marcasite LiO2 (Pnnm)
functional: r²SCAN
G: 38.3 GPa
modulus of elasticity in tension: 93.0 GPa
transverse contraction ratio: 0.21
density ρ: 2.41 g/cm3
bulk modulus: 49.7 GPa
universal elastic anisotropy index: 1.0

Dy-Mn compound Dy6Mn23 (Fm-3m)
functional: r²SCAN
remark: 4f moments left out
d ln μ/d ln V of the magnetic moment μ: 0.61
bulk modulus: 68.1 GPa